Calculations on polar orthorhombic (Pca21) ZrO2 with Ce on 12.5% of the cation sites, with the dopants filling adjacent cation planes in turn, normal to the polar phase's b axis (stress-free, Zr28Ce4O64 cell) with HSE06 (remark: not checked against measurements) yield a Hill average of the bulk modulus, K$_H$ of 203 GPa and an arithmetic mean of the Voigt and Reuss shear moduli of 98 GPa.
Calculations on the reaction O-H* + Ru(tmm)(CO)3 → O-Ru(CO)3(tmm·H)* (Ru(tmm)(CO)3 = tricarbonyl(trimethylenemethane)ruthenium) on a-Si$_2$N$_2$O (NH$_2$: 1.7 nm⁻², OH: 3.4 nm⁻², NH: 3.4 nm⁻²) (1.18 nm² periodic slab model) with r2SCAN+rVV10 (remark: its edge-sharing tetrahedra may be unusually reactive; one patch of a glass that a learned potential made; the slab has a lower form) yield a product-state length of the newly formed H–C bond of 1.09 angstrom and a product-state length of the newly formed Ru–O bond of 2.10 angstrom.
With B2GP-PLYP-D3(BJ)//ωB97X-D3(BJ), we obtain for gaseous HfCp(OMe) (name: (cyclopentadienyl)(methoxo)hafnium) (remark: not checked against measurements) a vertical ionisation energy (VIE) of 6.10 eV and an adiabatic IP of 5.82 eV.
With r2SCAN on r2SCAN+rVV10 geometries, we obtain for the reaction Si-O + H2O → Si-OH + H-O of one molecule with one Si-O bond in SiO$_2$ (amorphous, ordinary density, from bond switching) (for one 1.63 Å Si–O bond chosen for its low-energy transition state, attacked Si coordinated by 4 O, leaving O by 2 Si, Si–O–Si angle 130°) (remark: not checked against measurements; the glass is a bond-switching model) a ΔE(free molecule + empty glass → pre-reaction complex) of -0.11 eV.
Calculations on the reaction Ru(EtCp)2 → Ru(EtCp)* + EtCp* (Ru(EtCp)2 = bis(ethylcyclopentadienyl)ruthenium) at a full inhibitor layer of butylphosphonic acid (bound by BuPO3H2 → PC4H10O3* + ½ H2; 5.4 per nm²), less one molecule per cell, on bare Cu(111) surface (in-plane cell area 1.48 nm², pressure of the gas 10 Pa) with transition-state theory on rev-vdW-DF2//r2SCAN+rVV10 (remark: not checked against measurements; a surface atom is drawn up, over an unknown barrier; from a constrained structure, not a true saddle; the final products' energy is unknown; the inhibitors move aside, over an unknown barrier; the reference layer relaxed to a lower form; with estimated vibrations) yield a log10 of the net turnover frequency in s⁻¹ at 150 °C, neglecting competing reactions of -41.7, a log10 of the net turnover frequency in s⁻¹ at 250 °C, neglecting competing reactions of -33.8 and a log10 of the net turnover frequency in s⁻¹ at 350 °C, neglecting competing reactions of -28.5.
With r2SCAN ΔSCF on r2SCAN+rVV10 geometries, we obtain for a Si atom (in Cl4Si2; bonded to 2 Cl and Si, and to O of the surface; one of 2 alike) of reacted Si2Cl6 (split into Cl4Si2 (on O) and 2 × Cl (on Mo)) on O(2×1)/Mo(110) with threefold-hollow adsorption at θ_O = 0.5 (coverage 0.89 × 10¹⁴ cm⁻²) (remark: not checked against measurements; other products may be lower) a Si 2p3/2 core-level shift relative to Si bonded to 3 Cl and one Si in gas-phase Si$_2$Cl$_6$ after adding the work function of the adsorbate-free surface of -1.51 eV, an initial-state contribution to the Si 2p3/2 core-level shift relative to Si bonded to 3 Cl and Si in gas-phase Si$_2$Cl$_6$ (work function of the adsorbate-free surface added) of 0.27 eV and a final-state contribution to the Si 2p3/2 core-level shift relative to Si bonded to 3 Cl and Si in gas-phase Si$_2$Cl$_6$ after adding the work function of the adsorbate-free surface of -1.78 eV.
Calculations on the reaction Ir(EtCp)(cod)(g) + 39/2 H2(g) → Ir(s) + 15 CH4(g) (cod: 1,5-cyclooctadiene) with optB88-vdW//rev-vdW-DF2 (remark: this method missed its lab check, putting depositions too far uphill) yield a reaction energy (electronic) of -15.37 eV, a Gibbs reaction energy at 200 °C, all gases at 1 bar each of -10.66 eV, a Gibbs reaction energy at 300 °C, all gases at 1 bar each of -10.25 eV and a Gibbs reaction energy at 400 °C, all gases at 1 bar each of -9.77 eV.
Calculations on an O atom (bonded to 4 In; 3.53 Å from the defect) at interstitial H (charge +1; as a hydroxyl; nearest metals Zn at 2.5 Å, In at 2.7 Å, Ga at 3.2 Å, Ga at 3.4 Å and Zn at 3.5 Å) in amorphous InGaZnO4 of low density (5.24 g/cm³) with LAK on r2SCAN geometries (remark: such values missed their lab check; a learned potential made the glass) yield a C_Q(¹⁷O) of 1.90 MHz.
Calculations on the etch step *CoBr + *Br → CoBr2(g) (the Co is an adatom, and takes Br from the terrace) on Co(0001) with 4.8 Br/nm² on the terrace (in-plane supercell area: 0.84 nm2) with r2SCAN+rVV10 (remark: not checked against measurements; the product is barely a minimum) yield a reaction energy to the adsorbed products, before desorption of 0.01 eV.
With HISS, we obtain for W substituting for Ga (WGa) in β-gallia (Ga site with O coordination number 6 and average bond distance 2.00 Å, supercell moment 0 μB for charge +3, 1 μB for charge +2) (remark: this method missed its lab check) a triple donor level (3+/2+) above E$_v$ of 2.38 eV and a triple donor level (3+/2+) below E$_c$ of 3.01 eV.
With r²SCAN, we obtain for a Ga atom (bonded to 5 O; 2.75 Å from the defect) at an O vacancy holding one H (charge -1; as H on metal; the missing O was bonded to 3 Ga; nearest metals Ga at 1.5 Å, Ga at 1.7 Å, Ga at 2.1 Å, Ga at 3.2 Å and Ga at 3.4 Å) in amorphous Ga-Zn oxide (Ga:Zn = 5:1) (remark: not checked against measurements; a learned potential made the glass; metals trap two of the electrons, and in HSE06 such forms are almost never as stable as charge +1; without the cell's charged background, about 0.2 eV higher per unit of positive charge; with the core hole its sign may differ) an initial-state Ga 1s core-level binding energy shift relative to the Ga average in the defect-free film of -0.09 eV and an initial-state gallium 1s core-electron binding energy minus that of the same atom without the defect of -0.11 eV.
With CCSD(T)//ωB97X-D3(BJ), we obtain for the gas-phase dissociative ionization e⁻ + ZnMeI → ZnI⁺ + CH3 + 2 e⁻ (remark: not checked against measurements) a thermochemical threshold E$_{th}$(0 K) of 11.40 eV.
Calculations on single Cs atom on free-standing monolayer 1H-MoS$_2$ with a single Mo vacancy (saddle-point geometry for through-sheet diffusion) with r2SCAN+rVV10 yield a deformation energy of the sheet of 2.51 eV.
Calculations on the aqueous cleavage of the Sb-O bond of Sb(OH)2-OSb(OH)2 (a cluster model of the native oxide of a III-V compound of Sb) by HF (with 3 extra explicit water molecules and 1 M etchant, via an associative route) with PBE0-D3(BJ)/SMD//B3LYP-D4 (remark: this method missed its lab check) yield a G(reactant complex) − G(separated reactants) at 25 °C of 9.7 kJ mol⁻¹, a Gibbs energy change from the separated reactants to the first intermediate (adduct) at 25 °C of 25.9 kJ mol⁻¹, a free energy of the second transition state (2 hydrogen transfers) with respect to the isolated reactants at 25 °C of 28.5 kJ mol⁻¹, a G(INT2, adduct) − G(separated reactants) at 25 °C of 1.2 kJ mol⁻¹ and a product-complex free energy at 25 °C, referenced to the free reactants of 1.2 kJ mol⁻¹.
Calculations on Pca21-phase HfO$_2$ doped with 6.25% Al and 6.25% Sc (cation-site basis) and containing 3.12% compensating O vacancies (O-site basis) (σ = 0, Hf$_{28}$Al$_2$Sc$_2$O$_{62}$ SQS (one configuration), homogeneous P reversal through P4_2/nmc) with r2SCAN+rVV10 (remark: the tetragonal structure is distorted) yield a transition-state volume per cation of 32.67 Å3 and a theoretical bandgap (at the transition state) of 4.53 eV.
With PBEsol (partly with r2SCAN force constants) + T-matrix and Boltzmann transport, we obtain for Al substituting for Mg (AlMg) in magnesia (MgO) (defects of charge +1, ignoring scattering from mobile carriers) (remark: the same calculation in r2SCAN missed its lab check on dopants that give free carriers; the defect's scattering is probably a little low) a phonon thermal conductivity at 300 K and a defect density of 1 × 10¹⁷ cm⁻³ of 54.2 W/(m K), a phononic thermal conductivity at 300 K with 1 × 10¹⁸ defects per cubic centimeter of 54.2 W/(m K), a phononic thermal conductivity at 300 K with 1 × 10¹⁹ defects per cubic centimetre of 53.7 W/(m K), a κ$_{ph}$ (T = 300 K, N$_{def}$ = 1 × 10²⁰ cm⁻³) of 49.7 W/(m K) and a 300 K lattice thermal conductivity at a defect density of 1E21 cm-3 of 34.7 W/(m K).
With HSE06, we obtain for Janus 2H MoSSe monolayer (no substrate) with substitutional Nb_Mo (remark: such values missed their lab check) a donor level (+/0) above E$_v$ of -0.16 eV, a donor level (+/0) below E$_c$ of 2.27 eV, a vacuum-referenced (+1/0) charge transition level of -6.23 eV, an acceptor level (0/-) above E$_v$ of 0.64 eV, an acceptor level (0/-) below E$_c$ of 1.46 eV and a vacuum-referenced (0/-1) charge transition level of -5.42 eV.
Calculations on the reaction of HF with Sn(OH)$_2$F–OSn(OH)$_3$ (model compound for SnO$_2$) that cleaves the Sn–O linkage in aqueous solution (3 additional explicit waters, etchant concentration 1 mol/L, via initial coordination of the entering group to the metal) with LC-ωPBE-D3(BJ)/SMD//B3LYP-D4 (remark: this method missed its lab check; includes the metal's uptake of water; the metal may hold too few waters; forms with a further bridge, which can be much lower, were left out) yield a G(reactant complex) − G(separated reactants) at 25 °C of -84.2 kJ mol⁻¹, a first transition-state Gibbs energy referenced to infinitely separated reactants (tin–fluorine bond formation and 2 hydrogen transfers, 25 °C) of -65.9 kJ mol⁻¹, a Gibbs free energy of the intermediate (bond intact, new non-water ligand on the metal) relative to the separated reactants at 25 °C of -112.8 kJ mol⁻¹ and a product-complex free energy at 25 °C, referenced to the free reactants of -102.6 kJ mol⁻¹.
With rev-vdW-DF2, we obtain for CHCHCHCHCH* -> CHCHCCHCH* + H* on δ-Ni$_2$Si(100) with Ni termination, in the b < a < c setting (remark: this method missed its lab check) an intrinsic activation energy of the surface step, from the adsorbed reactant of 0.86 eV.
With r2SCAN+rVV10, we obtain for a single Cu adatom on monolayer 1T-SnS2 (remark: this method missed its lab check on barriers; may depend on the cell and k-mesh) an activation energy for adatom hopping along the easiest direction of 0.660 eV.
Calculations on a free-standing (001) slab of tetragonal (P42/nmc) Hf$_{0.5}$Zr$_{0.5}$O$_2$ with 6 cation layers (orientation referred to a 3.6 Å × 3.6 Å × 5.2 Å cell, cation planes alternately Hf and Zr, 2 surface O per 26 Å² on each face replaced with 2 F apiece) with HSE06 on r2SCAN+rVV10 geometries (remark: not checked against measurements; the film left that phase as it relaxed, and what it became depends on the search) yield a slab excess energy over the bulk crystal and isolated HF and H$_2$O at 0 K, divided by the combined area of both faces of -1.231 J/m2, an energy above the monoclinic bulk (space group P21/c), with HF and H$_2$O referenced to the free molecules at 0 K of -203.9 meV per cation, a ΔE per O → 2 F exchange vs. the bare slab (HF in, H$_2$O out, negative if favorable) of -2.023 eV and an absolute value of the vacuum-level discontinuity across the film of 0.01 eV.
Calculations on Os_Ru at the (111) intrinsic stacking fault in cubic ruthenium metal (Ru) in Fm$\bar{3}$m with r2SCAN (VASP) yield a relaxation volume at a bulk-like site far from the fault plane of 0.6 Å3.
With rev-vdW-DF2, we obtain for an ordered monolayer of the carboxylic acid C7H6O2 (R-COOH → RCOO* + ½ H2, R = phenyl) on bare W(110) (4.04 molecules per nm², 2 per cell) (remark: this kind of calculation missed its lab check) a SAM thickness (uncoated surface's top atom to molecules' top atom, H atoms excluded) of 7.0 angstrom.
With r2SCAN on HSE06 geometries, we obtain for the Fe–Ge complex (Fe$_\text{i}$–Ge$_\text{Si}$) in elemental silicon (Si) (charge +1, spin 3/2, about Cs symmetry, nucleus: Si with 3 Si at 2.35 Å and 1 Ge at 2.39 Å, 4.62 Å from the atom with the most spin) an atomic spin population (Voronoi partitioning) of 0.007 electrons.